Simulation summary

fcc-Cu(001)/O/fcc-Cu(001) with an interfacial O areal density of 15.6 nm⁻², listed in order from bottom to top, close-packed rows aligned in plane by LDA + Landauer transport (remark: the same calculation in r2SCAN missed its lab check on sharp joins of pure metals; an idealized interface; its magnetic state is unsure; a lower structure may exist) → specific resistance of one spin channel alone (spin up) 6.56 fΩ m², specific resistance of one spin channel alone (spin down) 6.56 fΩ m²
the Σ51 (117)[1-10] symmetric tilt grain boundary in CsCl-type RuAl by PBEsol + Landauer transport (remark: the same calculation in r2SCAN missed its lab check on pure metals' clean boundaries; its magnetic state is unsure) → specific resistance of one spin channel alone (spin up) 1.19 fΩ m², specific resistance of one spin channel alone (spin down) 1.18 fΩ m²